First-principles data

compound & symmetry & theory & result \\
\hline
Be1 O4 Ti2 & P2$_{1}$/c & r2SCAN+U & calculated least direct gap 1.34 eV \\
Pt2ZrSe4 & I41/a & r2SCAN+rVV10 & energy of formation -0.82 eV/atom \\
As2 Mn5 Pt1 & I4/mmm & r2SCAN+rVV10 & largest atomic moment 3.98 μB; magnetisation 0.33 T; size of the spin polarisation at Fermi level 22 %; lead of parallel spins over the best other order -175 meV per magnetic atom \\
Co2 N5 Ta1 Zr2 & P$\bar{1}$ & r2SCAN meta-GGA & density 8.48 g/cm³; cohesive energy 6.33 eV/atom; states at Fermi level 0.08 per eV per atom \\
Mg1 Mn3 O4 & P$\bar{4}$3m & r2SCAN meta-GGA & energy of formation -2.13 eV/atom \\
F1 Li1 Mn1 Mo1 O4 & C2/c & HSE06 hybrid DFT & calculated band gap 3.28 eV \\
NiAs-type manganese antimonide (10$\bar{1}$1) surface & - & r2SCAN meta-GGA & work function 4.06 eV \\
Cu1 Ga1 Mn2 (102) surface & P4/mmm & r2SCAN meta-GGA & work function 4.31 eV \\